Calculated properties

compound	space group	case	theory	remark	principal value of A(⁴⁷Ti) with the smallest magnitude [MHz]	principal titanium-47 hyperfine parameter of intermediate magnitude [MHz]	⁴⁷Ti hyperfine matrix eigenvalue with the largest absolute value [MHz]	a_iso^core(⁴⁷Ti) [MHz]
rutile TiO2	P42/mnm	nickel-on-titanium substitution, charge -1, spin 1/2, about C2h symmetry, nucleus: Ti with 6 O at 1.86 to 2.01 Å, 3.53 Å from the atom with the most spin, mean of 4 alike	HSE06 hybrid DFT	hardly checked against measurements for such a metal	-0.17	0.39	0.97	0.59
tetragonal SrTiO3	-	platinum-on-titanium substitution, charge +1, spin 1/2, about C1 symmetry, nucleus: Ti with 6 O at 1.84 to 2.07 Å, 3.98 Å from the atom with the most spin	HSE06 hybrid DFT	hardly checked against measurements for such a metal; some of the distortion may be the host's own	0.62	0.64	0.72	-0.23